Simulation summary

Within LAK on r²SCAN geometries, an In atom (neighbours O at 2.09, 2.10, 2.12, 2.20 and 2.33 Å; nearest metal Zn at 2.90 Å; 4.74 Å from the defect) at an O vacancy (charge +1; the missing O was bonded to 2 Ga and 1 Zn; nearest metals Ga at 1.6 Å, Zn at 1.9 Å, Ga at 2.5 Å, Ga at 3.0 Å and In at 3.5 Å) in amorphous In-Ga-Zn-O (In:Ga:Zn = 1:3:2) (remark: not checked against measurements; a learned potential made the glass; it may ionize in a larger cell; the isotropic part lacks core polarization; this form is never the stable one in HSE06) is found to have an isotropic ¹¹⁵In hyperfine coupling of 314 MHz, a principal ¹¹⁵In hyperfine value (smallest in size) of 310 MHz, a principal ¹¹⁵In hyperfine value (middle in size) of 310 MHz and a principal ¹¹⁵In hyperfine value (largest in size) of 324 MHz.

Within LAK on r²SCAN geometries, an O atom (bonded to 1 In, 1 Ga and 1 Zn; to 2 In, 1 Ga and 1 Zn without the defect; 3.60 Å from the defect) at an O vacancy holding two H (charge +2; as one H on metal and a hydroxyl; the missing O was bonded to 2 In, 1 Ga and 1 Zn; nearest metals Ga at 1.9 Å, Zn at 2.1 Å, In at 2.3 Å, In at 2.5 Å and Zn at 3.3 Å) in amorphous InGaZnO4 (cooled at 3 K/ps) (remark: such values missed their lab check; a learned potential made the glass) is found to have a quadrupole coupling C_Q of ¹⁷O of 3.95 MHz.

Within r²SCAN+rVV10, polar orthorhombic Hf₀.₅Zr₀.₅O₂ (space group 29) with cation-site Ba at 6.25% and compensating O vacancies on 3.12% of the O sublattice ((001) thin film under -2% epitaxial strain, equal biaxial, one Hf₁₅Zr₁₅Ba₂O₆₂ SQS supercell, single-domain, Cartesian 1 along the longest lattice vector of the polar cell, 3 along +P with fluorite as the zero of polarization) (remark: not checked against measurements) is found to have an elastic constant C11 of 410 GPa, an elastic constant C22 of 329 GPa, an elastic constant C33 of 359 GPa, an elastic constant C23 of 125 GPa, an elastic constant C13 of 128 GPa and an elastic constant C12 of 172 GPa.

Within PBEsol, cubic beryllia [Fm-3m] (remark: this method missed its lab check; the rock-salt cell is probably only metastable; the soft mode is very sensitive to the pseudopotentials) is found to have a static permittivity (at 0 K) of 214.0.

The removal of one surface atom as SiCl2(g) on HCl-adsorbed Si(100) (θ = 5.1 HCl/nm², clean starting surface: p(2×2), buckled dimers) (1.18 nm² supercell) was studied in HSE06//r²SCAN+rVV10 (remark: not checked against measurements; a rebuilt layer, which a real surface needn't reach; an upper bound), where its removal energy (at the easiest site found, with any ligands taken from the surface) equals 3.08 eV.

Within r²SCAN+rVV10, the band of the Ga-O stretch of OH bonded to Ga (the highest in wavenumber of 3 such; 4 modes per cell) on hydroxyl-terminated beta-Ga₂O₃(010) with 5.8 terminal and 5.8 bridged OH per nm² (1.4 nm² surface cell) (remark: noisy force constants) is found to have a Cartesian force constant between the bond's two atoms (along the bond) of 17.9 eV/Å² and a share of the named motion in the band of 73 %.

The reaction Ru(EtCp)2 → C14H17Ru* + H* (by C-H scission; Ru(EtCp)2 = bis(ethylcyclopentadienyl)ruthenium) at a full inhibitor layer of acetylacetone (enol) (bound by Hacac → C5H7O2* + ½ H2; 2.7 per nm²), less one molecule per cell, on clean copper (111) surface (1.48 nm² supercell, gas pressure 10 Pa) was studied in transition-state theory on r²SCAN+rVV10 (remark: not checked against measurements; assumes that the H is carried off; the inhibitors move aside, over an unknown barrier; with estimated vibrations), where its log10 of the net rate per site in s⁻¹, ignoring competing reactions (150 °C) equals -8.6, its log10 of the net rate per site in s⁻¹, ignoring competing reactions (250 °C) equals -7.0 and its log10 of the net rate per site in s⁻¹, ignoring competing reactions (350 °C) equals -6.0.

An ordered monolayer of the carboxylic acid C7H6O2 (R-COOH → RCOO* + ½ H2, R = phenyl) on bare Mo(110) was studied in rev-vdW-DF2 (remark: not checked against measurements; a small difference, which magnifies errors; at one density or more, a carboxylate has bent over, and binds through its carbon too), where its reaction energy per added molecule (on going from 3.58 to 4.09 per nm², negative if favourable) equals -2.2 eV and its reaction energy per added molecule (on going from 4.09 to 4.77 per nm², negative if favourable) equals -2.2 eV.

Within a collision-limit estimate on CCSD(T)//PBE0-D3(BJ), the gas-phase reaction InF2Cl → InFCl + F (remark: not checked against measurements) is found to have a log10 of an upper bound on the high-pressure rate constant in s⁻¹ (200 °C) of -30.3, a log10 of an upper bound on the high-pressure rate constant in s⁻¹ (300 °C) of -22.0 and a log10 of an upper bound on the high-pressure rate constant in s⁻¹ (400 °C) of -16.2.

The reaction [C2H3O2]* + Hf(MeCp)2Me2 → Me* + [C2H3O2]Hf(MeCp)2Me (Hf(MeCp)2Me2 = dimethylbis(methylcyclopentadienyl)hafnium) at a full inhibitor layer of acetic acid (bound by AcOH + OH* → C2H3O2* + H2O; 3.4 per nm²) on amorphous SiO2 with 4.1 OH per nm² (1.45 nm² cell, gas at 10 Pa) was studied in transition-state theory on r²SCAN+rVV10 (remark: not checked against measurements; an unconfirmed saddle; one patch of a glass that a learned potential made; the slab has a lower form; with estimated vibrations), where its Arrhenius activation energy of the reaction from the adsorbed state (250 °C) equals 1.47 eV, its log10 of the prefactor of the reaction from the adsorbed state in s⁻¹ (250 °C) equals 12.3, its log10 of the rate constant of the reaction from the adsorbed state in s⁻¹ (250 °C) equals -1.8, its log10 of the reverse rate constant in s⁻¹ (250 °C) equals -6.4 and its log10 of the reaction probability per collision (250 °C) equals -12.9.

the Li–Na pair (neutral atoms, isolated) (most stable electronic state found) was studied in scalar-relativistic r²SCAN, where its highest occupied orbital energy (2 Å apart) equals -3.51 eV, its highest occupied orbital energy (2.2 Å apart) equals -3.42 eV and its highest occupied orbital energy (2.4 Å apart) equals -3.34 eV.

Within rev-vdW-DF2, the reaction cyclo[C(C(CH2)(CH3))CHCHC(CH3)CHCH]* + O* → cyclo[C(C(CH)(CH3))CHCHC(CH3)CHCH]* + OH* on Ru(10-11) (remark: this method missed its lab check) is found to have an activation barrier from the separately adsorbed reactants of 1.36 eV.

Within detailed balance with unit sticking on optB88-vdW//rev-vdW-DF2, Si-terminated NiSi₂(111) slab with adsorbed cyclo[C(CH₂CH₃)CH₂CH₂CH₂CH] (remark: the same calculation in rev-vdW-DF2 missed its lab check on binding energies) is found to have a log10 of the desorption rate constant in s⁻¹ (200 °C) of 6.7, a log10 of the desorption rate constant in s⁻¹ (300 °C) of 8.8 and a log10 of the desorption rate constant in s⁻¹ (400 °C) of 10.3.

gas-phase Ir(CO)⁺ production via e⁻ + Ir(CO)(PF₃) → Ir(CO)⁺ + PF₃ + 2e⁻ was studied in B2GP-PLYP-D3(BJ)//ωB97X-D3(BJ) (remark: not checked against measurements), where its thermochemical threshold energy at 0 K equals 10.68 eV.

Within HISS, In substituting for Zr in baddeleyite (zirconium oxide) (N↑ − N↓ equivalent to 1 μB at q = 0 and 0 μB at q = -1) (remark: the same atoms are lower as another defect; the host also self-traps holes; such values missed their lab check) is found to have a vertical photoionization energy (hole release from charge 0) of 2.68 eV.

Interstitial F in bixbyite indium sesquioxide [Ia-3] (energetically preferred configuration in each charge state) was studied in r2SCAN (remark: not checked against measurements), where its relaxation volume (charge 0) equals 7.8 Å³.